Simulation summary

a-InGaZnO<sub>4</sub> (6.9 OH/nm²), surface Ga atom (bonded to 3 O, and to F of the adsorbate; 1.3 Å below the adsorbate-free surface's top heavy atom) beside reacted F2 (split into F (on Ga and Zn) and F (on Ga)), coverage 0.86 per nm²; PBEsol ΔSCF on r2SCAN+rVV10 geometries (remark: its lab check passed, but had no case like this; one small patch, and a learned potential made the glass; the surface is metastable, as it has a lower form; its calibration, in a metal, may not carry over; other products may be lower); core-level Ga 2p3/2 binding energy (from the vacuum level of the adsorbate-free surface, calibrated to one measured line) 1122.26 eV